We ran vdW-DF-cx on neutral aluminum on the gallium site (AlGa) (site 2 of 2) in ordered IrGa0.75Al0.25 (space group #123) (calculated in a cell of 32 atoms) and found that its average DOS within approximately ±0.4 eV of the Fermi level is 0.312 states/eV per atom.
We ran SCAN on RbLiSe(100) surface (space group #129) (6.8 Å slab) and found that its electron affinity (EA) is 1.80 eV.
We ran HISS on a freestanding sheet of ordered WS1.5Te0.5 (space group #10) (layer count 3) (remark: doubtful) and found that its ionization energy is 4.84 eV.
We ran r2SCAN meta-GGA on a neutral gold vacancy (VAu) (site 2 of 5) in TaAu5 (space group #38) (calculated in a cell of 36 atoms) and found that its average DOS within approximately ±0.4 eV of the Fermi level is 0.485 states/eV per atom.